Computed values

Formula  Symmetry  Case  Method  Result
CaMnGe₂O₇  C2  Cl substitutional on O (site 2 of 4), 1 in every 21 substituted  LDA  net spin moment of the cell 10 μB; largest spin moment on one atom 3.394 μB
PdZnIn₄ (101)  P4/mmm  7.4 Å thick  EV93  density of states within about 0.2 eV of the Fermi level 0.488 states/eV per atom